Calculated properties

a Σ3 (110) twist boundary in molybdenum with the host atom at the open site removed was studied in PET-MAD (a learned potential), where its GB segregation energy E_seg per defect equals -0.265 eV and its excess volume equals 0.533 angstrom.
a Σ3(112) copper boundary with one O atom inserted in cavity 1 and another in cavity 3 was studied in r2SCAN (on a learned potential's structure, mesh ang: 32), where its GB segregation energy E_seg per defect equals -0.978 eV and its interfacial energy of the grain boundary equals -1.33 J/m2.